Calculated properties

## cubic IrCo<sub>7</sub> in Fm-3m, fixed IrRh<sub>7</sub> cell
HISS results
computed band gap E<sub>g</sub>: 0.0 eV

## monoclinic ordered Mg<sub>0.5</sub>Cd<sub>0.25</sub>Zn<sub>0.25</sub>Se in Cm
HISS results
computed band gap E<sub>g</sub>: 3.0 eV

## tetragonal ordered GaP<sub>0.25</sub>As<sub>0.5</sub>Sb<sub>0.25</sub> in P-42m, fixed Al<sub>4</sub>PAs<sub>2</sub>Sb cell
r2SCAN0 results
computed band gap E<sub>g</sub>: 1.7 eV

## monoclinic Sn<sub>2</sub>Te<sub>5</sub> in C2/m
DFT-HSE06 results
computed band gap E<sub>g</sub>: 0.9 eV